Simulation summary

formula  space group  case  functional  remark  net magnetic moment [μB per atom]
cobalt gallium germanide Co<sub>2</sub>GaGe  No. 225  +2.25% uniaxial strain along [111]  DFT (PBEsol)  -  0.29
NaGdSe2  R-3m  -  MVS  -  1.75
barium scandium iron oxide Ba<sub>3</sub>ScFe<sub>2</sub>O<sub>9</sub>  No. 164  -  DFT (PBEsol)  -  0.44
RuCu<sub>5</sub>Pd<sub>3</sub> intermetallic  No. 44  -  TASK  -  0.32
KNiGaF6  P312  -  r2SCAN meta-GGA  -  0.22
manganese aluminium boride MAB phase  No. 65  +2.4% biaxial strain in the (100) plane  LDA (VWN)  -  0.17
calcium manganese oxide Ca<sub>2</sub>MnO<sub>3</sub>  No. 71  -  DFT (PBEsol)  -  0.00
iron platinum silicide FePtSi  No. 194  -  HSE06 hybrid DFT  -  1.11
Co<sub>2</sub>NiCu<sub>3</sub>Sn<sub>2</sub> intermetallic  No. 6  -  DFT-LDA  -  0.19
Mn<sub>3</sub>Pd intermetallic  No. 115  -  DFT (PBEsol)  -  0.00
ErPdSb  F-43m  -  MS-B86bl  -  0.96
Fe<sub>2</sub>Pd<sub>6</sub>CuAg intermetallic  No. 8  -  v2-sregTM  -  0.75
Rb2CuCrI6  P-3m1  -  r2SCAN0  -  0.30
Y<sub>2</sub>IrCo intermetallic  No. 123  -  DFT (PBEsol)  -  0.11
FeBiO  R-3m  -  HSE06 hybrid DFT  -  1.40
NiPd<sub>4</sub>In intermetallic  No. 65  at 1.5 GPa  HISS  doubtful: it relaxed to a cell whose proportions differ from the given one's by over 8%  0.17